Relaxed structures from a DFT study of Nb on Zr's site next to Si on Zr's site in ZrO2 (P21/c)

They can include metastable forms and reference structures, such as a clean host or a free molecule. Learned potentials proposed many of the starting structures, and made any amorphous part.

A periodic cell (NbO96SiZr46, charge +1), relaxed in HSE06:
144
Lattice="-4.2653 -10.3944 -5.2491 4.2653 -10.3944 5.2491 -11.1837 5.1972 5.2491" pbc="T T T"
Zr -3.405 -10.143 -3.816
O -4.924 -9.058 -2.765
O -4.459 -11.708 -2.541
O -4.498 -6.52 -2.445
O -2.544 -9.371 -2.009
O -2.565 -14.739 -1.798
O -7.747 -9.485 -1.835
O -2.581 -4.261 -1.836
Zr -6.044 -10.613 -1.54
Zr -6.057 -5.411 -1.512
Zr -3.79 -13.221 -1.114
Zr -8.962 -8.007 -1.118
Zr -3.794 -8.004 -1.116
O -2.145 -17.318 -0.776
O -7.26 -12.074 -0.778
O -2.126 -12.048 -0.811
O -12.425 -6.865 -0.772
O -7.268 -6.873 -0.767
O -2.101 -6.859 -0.758
O -0.244 -9.128 -0.151
O -0.499 -19.717 -0.136
O -5.367 -14.324 -0.134
O -0.235 -14.279 -0.128
O -10.517 -9.116 -0.123
O -5.361 -9.119 -0.139
O -10.572 -3.92 -0.132
O -5.363 -3.919 -0.124
O -0.207 -3.943 -0.11
O -4.916 -11.661 0.1
O -10.083 -6.452 0.109
O -4.924 -6.454 0.145
O 0.074 -16.747 0.255
O -3.004 -8.737 0.732
O -3.039 -13.887 0.771
O -8.182 -8.699 0.765
O -8.206 -3.514 0.773
O -3.015 -3.491 0.761
Zr -1.365 -17.974 1.102
Zr -6.49 -12.78 1.083
Zr -1.342 -12.766 1.09
Zr -11.641 -7.585 1.098
Zr -6.473 -7.557 1.095
Zr -1.325 -7.579 1.1
Zr -11.637 -2.357 1.12
Zr -6.501 -2.377 1.114
Zr -1.318 -2.375 1.104
Zr -4.245 -15.363 1.521
Zr 0.873 -15.362 1.545
Zr -4.234 -10.174 1.502
Zr 0.887 -10.213 1.524
Zr -9.327 -10.146 1.501
Zr -9.403 -4.98 1.513
Zr -4.232 -4.961 1.523
Zr -4.266 0.221 1.541
Zr 0.965 -5.009 1.567
O -7.662 -11.29 1.834
O -2.55 -11.297 1.844
O -12.849 -6.034 1.762
O -2.556 -0.918 1.845
O -2.576 -16.506 1.866
O -7.715 -6.117 1.851
O -2.551 -6.124 1.862
O -7.712 -0.922 1.879
O -5.834 -14.256 2.499
O -0.674 -14.243 2.512
O -10.925 -9.163 2.513
O -5.813 -9.058 2.49
O -0.641 -9.071 2.509
O -10.981 -3.856 2.463
O -5.814 -3.866 2.493
O -0.615 -3.866 2.496
O -5.824 1.349 2.513
O -5.337 -11.72 2.746
O -10.558 -6.563 2.733
O -5.403 -16.898 2.757
O -0.231 -11.728 2.758
O -5.371 -6.525 2.759
O -0.201 -6.538 2.757
O -10.527 -1.338 2.756
O -5.385 -1.325 2.793
O -10.353 -12.238 3.115
O -3.492 -14.665 3.399
O -8.72 -14.482 3.35
O 1.696 -9.56 3.437
O -8.602 -9.502 3.401
O -3.479 -9.458 3.388
O -8.658 -4.306 3.402
O -3.458 -4.265 3.381
O -8.635 0.89 3.432
Zr -6.951 -15.802 3.726
Zr -6.872 -10.559 3.694
Zr -1.801 -10.613 3.733
Zr -12.108 -5.396 3.682
Zr -6.951 -5.427 3.722
Zr -1.775 -5.42 3.725
Zr -12.081 -0.21 3.74
Zr -12.044 -10.69 3.815
Zr -6.952 -0.245 3.78
Zr -4.7 -13.212 4.144
Zr 0.458 -13.201 4.146
Si -9.313 -13.129 4.09
Zr -9.85 -8.035 4.149
Zr -4.682 -7.998 4.158
Zr 0.443 -8.039 4.17
Zr -9.843 -2.82 4.157
Zr -4.679 -2.822 4.152
Zr -9.851 2.368 4.157
O -8.064 -12.117 4.4
O 2.206 -12.027 4.444
O -3.017 -12.067 4.491
O -8.165 -6.883 4.484
O -3.016 -6.846 4.508
O -8.133 -1.73 4.512
O -6.24 -9.121 5.12
O -1.153 -9.13 5.131
O -6.252 -3.929 5.101
O -10.94 3.909 5.337
O -5.843 -11.656 5.398
O -0.664 -11.663 5.389
O -10.964 -6.459 5.363
O -5.838 -6.464 5.393
O -0.669 -6.467 5.379
O -10.925 -1.271 5.397
O -5.825 -1.28 5.491
O -9.294 -13.728 5.689
O -9.067 -8.741 6.005
O -3.926 -8.695 6.045
O -9.116 -3.518 6.043
O -3.922 -3.528 6.007
O 1.156 -8.683 6.055
O -9.059 1.681 6.059
Zr -7.411 -7.585 6.365
Zr -2.242 -7.559 6.371
Zr -7.381 -2.501 6.411
Zr -5.121 -10.17 6.789
Zr -5.193 -4.97 6.755
O -8.602 -11.328 7.093
O -8.653 -6.184 7.149
O -3.499 -6.093 7.157
O -8.432 -0.938 7.161
O -6.943 -4.174 7.596
O -6.693 -9.068 7.75
O -6.315 -6.539 8.056
Nb -7.821 -5.397 8.986

A periodic cell (NbO96SiZr46, net moment 1 μB), relaxed in HSE06:
144
Lattice="-4.2653 -10.3944 -5.2491 4.2653 -10.3944 5.2491 -11.1837 5.1972 5.2491" pbc="T T T"
Zr -3.42 -10.136 -3.806
O -4.932 -9.064 -2.703
O -4.464 -11.716 -2.531
O -4.491 -6.533 -2.446
O -2.537 -9.376 -2
O -2.547 -14.752 -1.817
O -7.756 -9.493 -1.823
O -2.588 -4.291 -1.826
Zr -6.04 -10.616 -1.532
Zr -6.053 -5.419 -1.523
Zr -3.779 -13.235 -1.125
Zr -8.965 -8.011 -1.115
Zr -3.796 -8.012 -1.105
O -2.145 -17.312 -0.76
O -7.263 -12.074 -0.777
O -2.122 -12.056 -0.817
O -12.416 -6.873 -0.782
O -7.267 -6.884 -0.77
O -2.092 -6.872 -0.76
O -5.363 -14.32 -0.143
O -0.231 -14.292 -0.129
O -10.51 -9.132 -0.123
O -5.369 -9.126 -0.114
O -0.22 -9.131 -0.148
O -0.196 -3.957 -0.109
O -10.563 -3.926 -0.138
O -5.371 -3.93 -0.124
O -0.433 -19.636 -0.016
O -4.912 -11.665 0.101
O -10.083 -6.459 0.108
O -4.922 -6.466 0.139
O 0.096 -16.757 0.264
O -3.006 -8.744 0.736
O -3.035 -13.894 0.763
O -8.19 -8.702 0.777
O -8.207 -3.513 0.771
O -3.024 -3.522 0.787
Zr -1.339 -18.004 1.102
Zr -6.486 -12.783 1.078
Zr -1.333 -12.771 1.09
Zr -11.64 -7.585 1.1
Zr -6.476 -7.569 1.092
Zr -1.323 -7.584 1.102
Zr -11.625 -2.362 1.121
Zr -6.499 -2.38 1.11
Zr -1.329 -2.381 1.097
Zr -4.234 -15.368 1.521
Zr 0.883 -15.365 1.546
Zr -9.332 -10.159 1.514
Zr -4.235 -10.182 1.509
Zr 0.899 -10.203 1.531
Zr -9.403 -4.985 1.505
Zr -4.238 -4.977 1.519
Zr -4.265 0.224 1.544
Zr 0.984 -5.018 1.559
O -7.654 -11.285 1.83
O -2.556 -11.309 1.842
O -7.71 -6.116 1.835
O -12.835 -6.04 1.762
O -2.576 -16.505 1.87
O -2.55 -6.136 1.864
O -7.712 -0.923 1.88
O -2.56 -0.918 1.858
O -5.83 -14.254 2.496
O -0.672 -14.254 2.504
O -10.918 -9.159 2.513
O -5.815 -9.06 2.497
O -0.693 -9.073 2.494
O -10.974 -3.861 2.464
O -5.807 -3.87 2.479
O -0.604 -3.884 2.493
O -5.829 1.351 2.514
O -5.336 -11.722 2.746
O -10.547 -6.564 2.733
O -5.371 -6.535 2.747
O -5.406 -16.899 2.762
O -0.239 -11.736 2.757
O -0.194 -6.543 2.756
O -10.51 -1.342 2.764
O -5.388 -1.326 2.801
O -10.323 -12.202 3.134
O -3.49 -14.667 3.401
O -8.745 -14.478 3.351
O -8.602 -9.512 3.405
O -3.49 -9.472 3.397
O 1.61 -9.523 3.418
O -8.649 -4.305 3.383
O -3.46 -4.28 3.387
O -8.639 0.888 3.432
Zr -6.962 -15.8 3.712
Zr -6.865 -10.558 3.697
Zr -1.794 -10.614 3.73
Zr -12.103 -5.403 3.679
Zr -6.949 -5.432 3.71
Zr -1.768 -5.422 3.722
Zr -12.074 -0.217 3.742
Zr -12.021 -10.727 3.816
Zr -6.956 -0.24 3.778
Zr -4.697 -13.214 4.142
Si -9.305 -13.12 4.108
Zr -4.672 -2.831 4.142
Zr -9.86 2.383 4.146
Zr 0.471 -13.207 4.159
Zr -9.85 -8.04 4.154
Zr -4.682 -7.997 4.159
Zr 0.437 -8.043 4.168
Zr -9.83 -2.833 4.162
O -8.038 -12.121 4.396
O -3.014 -12.072 4.489
O 2.163 -12.098 4.498
O -8.159 -6.893 4.467
O -3.01 -6.858 4.499
O -8.116 -1.739 4.527
O -6.237 -9.121 5.123
O -1.157 -9.131 5.133
O -6.25 -3.925 5.06
O -5.829 -11.654 5.399
O -0.67 -11.665 5.396
O -10.969 -6.466 5.359
O -0.682 -6.455 5.386
O -5.837 -6.448 5.365
O -10.911 -1.285 5.402
O -10.916 3.888 5.364
O -5.853 -1.302 5.505
O -9.229 -13.726 5.708
O -9.06 -8.75 6.002
O -9.052 -3.559 6.01
O -3.914 -3.515 5.997
O -9.04 1.662 6.049
O -3.933 -8.684 6.053
O 1.151 -8.682 6.068
Zr -7.4 -7.573 6.361
Zr -2.251 -7.545 6.374
Nb -7.353 -2.502 6.37
Zr -5.225 -4.926 6.738
Zr -5.124 -10.168 6.792
O -8.582 -11.325 7.091
O -8.675 -6.216 7.123
O -3.49 -6.058 7.137
O -8.385 -0.979 7.157
O -6.968 -4.096 7.527
O -6.703 -9.074 7.753
O -6.248 -6.551 7.995
Zr -7.815 -5.385 8.987

A periodic cell (NbO96SiZr46, charge -1, net moment 2 μB), relaxed in HSE06:
144
Lattice="-4.2653 -10.3944 -5.2491 4.2653 -10.3944 5.2491 -11.1837 5.1972 5.2491" pbc="T T T"
Zr -3.375 -10.178 -3.741
O -4.93 -9.053 -2.761
O -4.475 -11.709 -2.503
O -4.469 -6.537 -2.459
O -2.529 -14.595 -1.862
O -7.743 -9.479 -1.861
O -2.603 -9.481 -1.83
O -2.613 -4.326 -1.782
Zr -6.054 -10.613 -1.544
Zr -6.041 -5.411 -1.51
Zr -3.786 -13.213 -1.109
Zr -8.952 -8.013 -1.107
Zr -3.783 -8.017 -1.101
O -2.079 -17.265 -0.775
O -7.25 -12.103 -0.803
O -2.118 -12.054 -0.757
O -12.433 -6.885 -0.791
O -7.239 -6.888 -0.779
O -1.955 -7.094 -0.429
O -0.27 -19.506 -0.151
O -5.357 -14.327 -0.099
O -0.218 -14.325 -0.113
O -10.511 -9.129 -0.146
O -5.343 -9.129 -0.148
O -10.529 -3.936 -0.136
O -5.373 -3.939 -0.112
O -0.266 -3.864 -0.062
O -4.946 -11.664 0.123
O -10.082 -6.468 0.123
O -4.892 -6.463 0.137
O -3.035 -13.892 0.791
O -8.173 -8.708 0.768
O -13.357 -3.526 0.761
O -8.192 -3.502 0.773
O -3.046 -3.51 0.788
O -3.156 -8.658 0.894
Zr -1.337 -17.962 1.098
Zr -6.504 -12.789 1.09
Zr -1.333 -12.756 1.098
Zr -11.664 -7.587 1.081
Zr -6.484 -7.573 1.104
Zr -11.649 -2.375 1.112
Zr -6.486 -2.381 1.112
Zr -1.322 -2.383 1.101
Si -1.885 -7.651 1.161
Zr 0.857 -10.084 1.425
Zr -4.241 -15.361 1.546
Zr -9.393 -10.174 1.518
Zr -9.404 -4.97 1.53
Zr -4.231 -4.983 1.527
Zr 0.86 -5.01 1.504
Zr -4.231 0.241 1.476
Zr 0.941 -15.386 1.58
Zr -4.318 -10.23 1.552
O -7.694 -11.31 1.845
O -2.578 -11.274 1.837
O -12.863 -6.111 1.825
O -7.695 -6.111 1.835
O -7.672 -0.88 1.8
O -2.547 -0.88 1.824
O -2.53 -16.48 1.853
O -2.474 -6.297 1.911
O -12.902 -1.024 1.974
O -0.854 -8.577 2.128
O -5.819 -14.254 2.507
O -0.65 -14.23 2.511
O -10.949 -9.055 2.491
O -5.85 -9.067 2.5
O -10.983 -3.871 2.451
O -5.792 -3.883 2.485
O -0.697 -3.818 2.531
O -5.792 1.334 2.457
O -5.37 -11.733 2.742
O -0.263 -11.632 2.733
O -10.511 -6.539 2.743
O -10.445 -1.342 2.652
O -5.353 -1.348 2.738
O -5.377 -16.919 2.771
O -10.492 -11.712 2.753
O -5.362 -6.532 2.75
O -0.045 -6.27 2.959
O 1.505 -9.446 3.334
O -8.639 -14.658 3.388
O -3.481 -14.687 3.419
O -8.631 -9.488 3.405
O -3.54 -9.52 3.435
O -8.625 -4.286 3.381
O -3.456 -4.317 3.362
O -8.614 0.915 3.383
Zr -6.957 -15.822 3.735
Zr -12.076 -10.583 3.715
Zr -6.947 -10.61 3.736
Zr -1.852 -10.64 3.743
Zr -12.063 -5.429 3.703
Zr -6.963 -5.411 3.722
Zr -6.927 -0.224 3.701
Zr -1.732 -5.416 3.767
Nb -12.003 -0.26 3.777
Zr 0.471 -13.218 4.142
Zr 0.448 -7.894 4.104
Zr -9.887 -2.753 4.15
Zr -4.683 -2.833 4.13
Zr -9.861 -13.203 4.151
Zr -4.717 -13.225 4.158
Zr -9.848 -8.021 4.157
Zr -4.698 -8.004 4.168
Zr -9.881 2.343 4.157
O -8.059 -1.725 4.417
O -8.169 -12.057 4.5
O -2.991 -12.107 4.459
O 2.126 -12.051 4.451
O -8.146 -6.9 4.47
O -3.001 -6.875 4.493
O -1.102 -9.111 5.01
O -11.275 -4.055 4.993
O -6.272 -9.126 5.137
O -6.24 -3.94 5.113
O -5.81 -11.661 5.338
O -10.7 -1.16 5.274
O -10.944 -11.658 5.402
O -0.675 -11.658 5.374
O -10.947 -6.512 5.378
O -5.819 -6.466 5.388
O -0.68 -6.463 5.435
O -5.763 -1.264 5.368
O -10.982 3.963 5.359
O -9.055 -8.734 6.048
O -3.932 -8.694 6.028
O 1.209 -8.661 6.005
O -9.042 -3.48 6.012
O -3.913 -3.53 6.004
O -9.068 1.679 5.999
Zr -7.371 -2.349 6.328
Zr -7.392 -7.561 6.37
Zr -2.251 -7.571 6.356
Zr -5.156 -10.177 6.784
Zr -5.155 -4.973 6.778
O -8.625 -6.052 7.052
O -3.453 -6.104 7.105
O -8.545 -0.88 7.087
O -6.723 -3.846 7.741
O -6.711 -9.043 7.762
O -6.306 -6.505 8.006
Zr -7.888 -5.385 8.938

A periodic cell (NbO96SiZr46, charge +1), relaxed in DD-r2SCAN (20.6% exact exchange):
144
Lattice="-4.2734 -10.3983 -5.2344 4.2734 -10.3983 5.2344 -11.1317 5.1992 5.2344" pbc="T T T"
Zr -3.409 -10.152 -3.81
O -4.928 -9.062 -2.755
O -4.448 -11.716 -2.542
O -4.488 -6.527 -2.45
O -2.554 -9.388 -1.996
O -2.58 -14.764 -1.778
O -7.75 -9.513 -1.813
O -2.596 -4.283 -1.818
Zr -6.032 -10.614 -1.538
Zr -6.046 -5.413 -1.512
Zr -3.787 -13.222 -1.114
Zr -8.945 -8.009 -1.116
Zr -3.792 -8.003 -1.115
O -2.126 -17.348 -0.796
O -7.227 -12.103 -0.796
O -2.111 -12.071 -0.827
O -12.382 -6.888 -0.788
O -7.237 -6.902 -0.786
O -2.087 -6.881 -0.772
O -0.504 -19.726 -0.134
O -5.36 -14.334 -0.13
O -0.245 -14.287 -0.124
O -10.498 -9.125 -0.118
O -5.355 -9.127 -0.135
O -0.25 -9.136 -0.147
O -10.551 -3.928 -0.128
O -5.358 -3.926 -0.12
O -0.215 -3.947 -0.107
O -4.895 -11.667 0.093
O -10.049 -6.456 0.101
O -4.904 -6.458 0.135
O 0.086 -16.754 0.238
O -3.007 -8.726 0.743
O -3.045 -13.874 0.784
O -8.175 -8.686 0.783
O -8.197 -3.497 0.787
O -3.018 -3.479 0.773
Zr -1.351 -17.989 1.09
Zr -6.466 -12.793 1.078
Zr -1.334 -12.777 1.086
Zr -11.604 -7.595 1.094
Zr -6.452 -7.57 1.089
Zr -1.317 -7.589 1.095
Zr -11.604 -2.367 1.112
Zr -6.478 -2.386 1.108
Zr -1.311 -2.384 1.098
Zr -4.228 -15.378 1.514
Zr 0.873 -15.375 1.537
Zr -9.301 -10.162 1.498
Zr -4.22 -10.186 1.497
Zr 0.888 -10.224 1.517
Zr -9.374 -4.99 1.506
Zr -4.218 -4.972 1.517
Zr -4.249 0.213 1.535
Zr 0.966 -5.019 1.559
O -12.791 -6.018 1.736
O -2.546 -16.496 1.838
O -7.619 -11.277 1.808
O -2.523 -11.284 1.821
O -7.671 -6.1 1.824
O -2.525 -6.112 1.839
O -2.53 -0.902 1.822
O -7.669 -0.905 1.854
O -5.816 -14.263 2.495
O -0.672 -14.251 2.508
O -10.894 -9.162 2.509
O -5.795 -9.062 2.487
O -0.638 -9.075 2.507
O -10.946 -3.856 2.461
O -5.798 -3.869 2.491
O -0.613 -3.869 2.493
O -5.808 1.346 2.511
O -5.372 -16.909 2.741
O -5.307 -11.73 2.731
O -0.215 -11.737 2.742
O -10.511 -6.567 2.717
O -5.339 -6.532 2.742
O -0.184 -6.545 2.742
O -10.482 -1.342 2.74
O -5.352 -1.331 2.776
O -10.299 -12.248 3.09
O -3.486 -14.696 3.406
O -8.697 -14.503 3.353
O 1.688 -9.587 3.443
O -8.587 -9.536 3.411
O -3.473 -9.484 3.394
O -8.636 -4.331 3.409
O -3.452 -4.288 3.385
O -8.615 0.867 3.439
Zr -6.918 -15.805 3.712
Zr -6.841 -10.564 3.684
Zr -1.781 -10.615 3.721
Zr -12.058 -5.394 3.67
Zr -6.915 -5.426 3.708
Zr -1.755 -5.419 3.712
Zr -12.033 -0.208 3.728
Zr -11.995 -10.689 3.799
Zr -6.916 -0.242 3.766
Zr -4.674 -13.216 4.131
Zr 0.47 -13.205 4.133
Si -9.272 -13.138 4.072
Zr -9.809 -8.034 4.135
Zr -4.657 -7.999 4.145
Zr -9.799 -2.818 4.143
Zr -4.654 -2.82 4.139
Zr -9.809 2.371 4.141
Zr 0.456 -8.039 4.157
O -8.012 -12.146 4.365
O 2.226 -12.055 4.414
O -8.109 -6.911 4.449
O -2.978 -12.095 4.459
O -2.977 -6.871 4.478
O -8.078 -1.752 4.481
O -6.213 -9.13 5.11
O -1.137 -9.138 5.122
O -6.223 -3.935 5.093
O -10.906 -6.462 5.34
O -10.887 3.914 5.312
O -5.803 -11.665 5.375
O -0.636 -11.669 5.366
O -5.795 -6.467 5.369
O -0.64 -6.471 5.356
O -10.868 -1.271 5.374
O -5.779 -1.283 5.465
O -9.258 -13.72 5.674
O -9.034 -8.728 6.002
O -3.91 -8.682 6.044
O -9.082 -3.5 6.044
O -3.901 -3.515 6.003
O 1.163 -8.669 6.053
O -9.028 1.702 6.058
Zr -7.363 -7.597 6.343
Zr -2.212 -7.571 6.351
Zr -7.334 -2.507 6.394
Zr -5.154 -4.979 6.736
Zr -5.085 -10.183 6.767
O -8.54 -11.32 7.055
O -8.591 -6.174 7.111
O -3.452 -6.083 7.121
O -8.366 -0.919 7.121
O -6.902 -4.174 7.585
O -6.654 -9.073 7.731
O -6.261 -6.544 8.023
Nb -7.767 -5.4 8.959

A periodic cell (NbO96SiZr46, net moment 1 μB), relaxed in DD-r2SCAN (20.6% exact exchange):
144
Lattice="-4.2734 -10.3983 -5.2344 4.2734 -10.3983 5.2344 -11.1317 5.1992 5.2344" pbc="T T T"
Zr -3.42 -10.142 -3.8
O -4.932 -9.065 -2.695
O -4.451 -11.721 -2.529
O -4.48 -6.536 -2.448
O -2.544 -9.389 -1.985
O -2.558 -14.772 -1.795
O -7.756 -9.518 -1.799
O -2.601 -4.311 -1.806
Zr -6.027 -10.615 -1.528
Zr -6.04 -5.417 -1.519
Zr -3.774 -13.233 -1.122
Zr -8.945 -8.01 -1.11
Zr -3.791 -8.009 -1.103
O -2.127 -17.336 -0.775
O -7.227 -12.101 -0.794
O -2.105 -12.075 -0.83
O -12.372 -6.893 -0.796
O -7.234 -6.91 -0.786
O -2.076 -6.891 -0.772
O -5.354 -14.328 -0.137
O -0.238 -14.297 -0.123
O -10.489 -9.138 -0.115
O -5.36 -9.132 -0.11
O -0.226 -9.135 -0.142
O -0.202 -3.96 -0.103
O -10.54 -3.931 -0.132
O -5.364 -3.934 -0.118
O -0.432 -19.643 -0.019
O -4.888 -11.668 0.096
O -10.047 -6.461 0.102
O -4.901 -6.467 0.131
O 0.109 -16.763 0.25
O -3.008 -8.73 0.748
O -3.038 -13.879 0.778
O -8.182 -8.687 0.796
O -8.195 -3.493 0.787
O -3.027 -3.503 0.802
Zr -1.325 -18.014 1.094
Zr -6.46 -12.793 1.075
Zr -1.324 -12.781 1.088
Zr -11.6 -7.593 1.098
Zr -6.453 -7.578 1.089
Zr -1.314 -7.591 1.099
Zr -11.589 -2.369 1.116
Zr -6.474 -2.387 1.106
Zr -1.318 -2.388 1.095
Zr -4.217 -15.38 1.517
Zr 0.885 -15.376 1.541
Zr -9.304 -10.173 1.514
Zr -4.218 -10.191 1.505
Zr 0.901 -10.21 1.526
Zr -9.372 -4.992 1.5
Zr -4.222 -4.984 1.515
Zr -4.246 0.219 1.539
Zr 0.988 -5.026 1.555
O -12.776 -6.022 1.739
O -2.545 -16.491 1.846
O -7.609 -11.27 1.806
O -2.527 -11.294 1.822
O -7.665 -6.096 1.81
O -2.522 -6.12 1.843
O -2.53 -0.898 1.835
O -7.669 -0.904 1.858
O -5.81 -14.258 2.494
O -0.668 -14.258 2.503
O -10.886 -9.156 2.511
O -5.795 -9.061 2.496
O -0.688 -9.073 2.494
O -10.937 -3.858 2.464
O -5.789 -3.871 2.478
O -0.599 -3.885 2.492
O -5.811 1.351 2.515
O -5.373 -16.907 2.748
O -5.304 -11.729 2.734
O -0.221 -11.743 2.744
O -10.497 -6.565 2.72
O -5.337 -6.539 2.733
O -0.175 -6.547 2.743
O -10.464 -1.343 2.75
O -5.354 -1.328 2.785
O -10.266 -12.206 3.11
O -3.482 -14.695 3.41
O -8.72 -14.495 3.355
O -8.584 -9.543 3.416
O -3.48 -9.494 3.405
O 1.603 -9.547 3.426
O -8.624 -4.326 3.39
O -3.452 -4.302 3.393
O -8.616 0.869 3.439
Zr -6.928 -15.801 3.701
Zr -6.833 -10.56 3.689
Zr -1.772 -10.613 3.72
Zr -12.05 -5.399 3.67
Zr -6.911 -5.428 3.698
Zr -1.747 -5.418 3.711
Zr -12.023 -0.212 3.733
Zr -11.97 -10.723 3.802
Zr -6.918 -0.234 3.766
Zr -4.669 -13.214 4.13
Zr 0.484 -13.207 4.147
Si -9.262 -13.126 4.092
Zr -9.807 -8.037 4.142
Zr -4.655 -7.995 4.147
Zr -9.785 -2.828 4.149
Zr -4.645 -2.827 4.13
Zr -9.815 2.388 4.133
Zr 0.452 -8.04 4.158
O -7.985 -12.148 4.364
O -8.101 -6.918 4.434
O -2.974 -12.096 4.459
O 2.189 -12.124 4.468
O -2.97 -6.88 4.471
O -8.061 -1.755 4.498
O -6.207 -9.128 5.114
O -1.139 -9.136 5.127
O -6.216 -3.929 5.051
O -10.909 -6.467 5.338
O -5.792 -6.45 5.344
O -10.859 3.894 5.345
O -5.786 -11.66 5.378
O -0.639 -11.667 5.375
O -0.652 -6.456 5.365
O -10.852 -1.283 5.381
O -5.806 -1.302 5.48
O -9.19 -13.716 5.695
O -9.024 -8.735 6.001
O -9.013 -3.545 6.009
O -3.89 -3.501 5.995
O -9.005 1.683 6.049
O -3.913 -8.67 6.053
O 1.161 -8.665 6.069
Zr -7.351 -7.582 6.342
Zr -2.219 -7.555 6.357
Nb -7.304 -2.503 6.353
Zr -5.182 -4.934 6.72
Zr -5.086 -10.178 6.773
O -8.519 -11.315 7.055
O -8.611 -6.202 7.087
O -3.441 -6.047 7.104
O -8.321 -0.958 7.122
O -6.922 -4.092 7.514
O -6.661 -9.076 7.736
O -6.192 -6.553 7.966
Zr -7.76 -5.386 8.961

A periodic cell (NbO96SiZr46, charge -1, net moment 2 μB), relaxed in DD-r2SCAN (20.6% exact exchange):
144
Lattice="-4.2734 -10.3983 -5.2344 4.2734 -10.3983 5.2344 -11.1317 5.1992 5.2344" pbc="T T T"
Zr -3.38 -10.191 -3.725
O -4.933 -9.06 -2.742
O -4.466 -11.721 -2.495
O -4.463 -6.547 -2.453
O -2.542 -14.622 -1.831
O -7.744 -9.507 -1.832
O -2.616 -9.505 -1.801
O -2.632 -4.345 -1.758
Zr -6.041 -10.615 -1.534
Zr -6.029 -5.411 -1.5
Zr -3.784 -13.216 -1.099
Zr -8.932 -8.014 -1.098
Zr -3.777 -8.018 -1.09
O -2.064 -17.298 -0.786
O -7.218 -12.131 -0.813
O -2.102 -12.082 -0.766
O -12.385 -6.908 -0.8
O -7.206 -6.916 -0.79
O -1.943 -7.123 -0.422
O -0.277 -19.52 -0.138
O -5.349 -14.339 -0.088
O -0.226 -14.336 -0.1
O -10.49 -9.137 -0.133
O -5.336 -9.136 -0.136
O -10.506 -3.942 -0.123
O -5.365 -3.944 -0.099
O -0.267 -3.87 -0.054
O -4.925 -11.669 0.123
O -10.044 -6.471 0.123
O -4.871 -6.465 0.136
O -3.043 -13.877 0.816
O -8.162 -8.695 0.79
O -13.328 -3.517 0.778
O -8.18 -3.483 0.796
O -3.046 -3.499 0.807
O -3.164 -8.641 0.922
Zr -1.331 -17.979 1.102
Zr -6.48 -12.803 1.093
Zr -1.325 -12.771 1.1
Zr -11.623 -7.597 1.085
Zr -6.46 -7.584 1.107
Zr -11.61 -2.386 1.116
Zr -6.462 -2.389 1.113
Zr -1.314 -2.392 1.104
Si -1.88 -7.658 1.17
Zr 0.857 -10.1 1.431
Zr -4.226 -15.376 1.548
Zr -9.362 -10.187 1.519
Zr -9.372 -4.98 1.532
Zr -4.213 -4.993 1.53
Zr 0.867 -5.016 1.504
Zr -4.217 0.231 1.479
Zr 0.939 -15.401 1.581
Zr -4.3 -10.241 1.552
O -2.502 -16.468 1.835
O -7.651 -11.298 1.827
O -2.545 -11.253 1.816
O -12.805 -6.098 1.811
O -7.649 -6.094 1.816
O -7.629 -0.862 1.783
O -2.518 -0.864 1.807
O -2.449 -6.29 1.898
O -12.857 -1.024 1.966
O -0.861 -8.585 2.142
O -5.8 -14.262 2.512
O -0.651 -14.239 2.515
O -10.914 -9.06 2.496
O -5.831 -9.071 2.504
O -10.948 -3.875 2.459
O -5.773 -3.886 2.49
O -0.692 -3.824 2.534
O -5.775 1.332 2.464
O -10.444 -11.723 2.745
O -5.338 -11.745 2.736
O -0.244 -11.646 2.725
O -10.462 -6.546 2.735
O -5.329 -6.54 2.743
O -10.404 -1.352 2.651
O -5.32 -1.352 2.728
O -5.344 -16.93 2.762
O -0.03 -6.281 2.947
O 1.498 -9.474 3.348
O -8.614 -14.685 3.4
O -3.476 -14.719 3.435
O -8.608 -9.515 3.416
O -8.602 -4.31 3.396
O -3.445 -4.339 3.373
O -8.591 0.893 3.398
O -3.535 -9.549 3.452
Zr -6.92 -15.824 3.729
Zr -12.027 -10.588 3.712
Zr -6.912 -10.613 3.731
Zr -1.829 -10.638 3.734
Zr -12.013 -5.43 3.7
Zr -6.927 -5.412 3.718
Zr -6.893 -0.222 3.698
Zr -1.712 -5.419 3.761
Nb -11.962 -0.263 3.777
Zr -9.818 -13.207 4.146
Zr 0.481 -13.22 4.135
Zr 0.459 -7.898 4.096
Zr -9.844 -2.757 4.149
Zr -4.655 -2.832 4.123
Zr -9.837 2.35 4.15
Zr -4.687 -13.227 4.152
Zr -9.805 -8.024 4.15
Zr -4.672 -8.007 4.162
O -2.947 -12.134 4.43
O 2.15 -12.078 4.429
O -8.09 -6.927 4.445
O -8.008 -1.75 4.393
O -8.116 -12.083 4.478
O -2.963 -6.902 4.47
O -1.09 -9.118 5.012
O -11.233 -4.062 4.997
O -6.243 -9.135 5.133
O -6.21 -3.947 5.111
O -5.767 -11.666 5.326
O -10.648 -1.166 5.269
O -10.924 3.962 5.344
O -10.888 -11.665 5.386
O -0.645 -11.662 5.357
O -10.888 -6.519 5.363
O -5.776 -6.471 5.373
O -0.651 -6.467 5.418
O -5.721 -1.266 5.351
O -3.916 -8.679 6.037
O 1.212 -8.65 6.012
O -9.007 -3.467 6.02
O -3.894 -3.515 6.009
O -9.032 1.7 6.007
O -9.018 -8.728 6.051
Zr -2.219 -7.583 6.344
Zr -7.325 -2.359 6.315
Zr -7.345 -7.574 6.358
Zr -5.117 -10.189 6.772
Zr -5.116 -4.984 6.765
O -8.562 -6.043 7.023
O -3.401 -6.09 7.074
O -8.477 -0.862 7.055
O -6.682 -3.849 7.731
O -6.666 -9.047 7.751
O -6.251 -6.511 7.984
Zr -7.831 -5.386 8.92
